{"compound": "TaPTe", "space_group": "C2/m", "method": "r2SCAN meta-GGA", "density [g/cc]": 9.459, "average distance from each atom to its closest neighbor [angstrom]": 2.679, "average distance from Te to its 4 nearest neighbors [angstrom]": 2.929}
{"compound": "TiIrRhGa", "space_group": "F-43m", "method": "DFT-LDA", "DOS near E_F (about ±0.2 eV) [states/eV per atom]": 0.974, "average Fermi velocity [10⁵ m/s]": 2.385}
{"compound": "Y6Al2CrN3", "space_group": "C2/m", "method": "DFT (PBEsol)", "remark": "not the ground state", "V/N [Å3/atom]": 19.4}
{"compound": "MgTiZn", "space_group": "P4/nmm", "system": "on the lattice of MgHfZn", "method": "DFT-LDA", "DOS near E_F (about ±0.2 eV) [states/eV per atom]": 0.707}
{"compound": "MgZn5S3Se3", "space_group": "P3m1", "system": "on the lattice of CdZn5S3Se3", "method": "HSE06 hybrid DFT", "calculated direct band gap [eV]": 2.534}
{"compound": "Fr2MnI2Cl4", "space_group": "I4/mmm", "system": "-0.5% biaxial strain in the (001) plane", "method": "r2SCAN meta-GGA", "strain perpendicular to the (001) plane [%]": 0.181}
{"compound": "Ag2InBS4", "space_group": "I-4", "system": "+2% biaxial strain in the (001) plane", "method": "r2SCAN meta-GGA", "strain perpendicular to the (001) plane [%]": -2.934}
{"compound": "CaZnAl", "space_group": "Imma", "method": "PET-OMAD-S (machine-learned potential)", "arithmetic mean of the Voigt and Reuss shear moduli [GPa]": 34.28, "modulus of elasticity (Hill average) [GPa]": 84.42, "ν_H": 0.231, "longitudinal acoustic velocity (polycrystalline average) [km s⁻¹]": 5.156, "polycrystalline transverse sound velocity [km s⁻¹]": 3.049, "Debye temperature from elastic wave velocities [K]": 371.2}